DFT results

DFT-r2SCAN gives an interstitial H atom in tetragonal Ti-Co-Ga compound TiCoGa5 [I4/mmm, #139] a H–host binding energy for a single guest atom of -0.36 eV, an excess volume of the cell with one added H atom over the pristine cell of 2.5 Å^3 and a ΔM_tot of the cell on adding one H atom of 0.00 Bohr magnetons.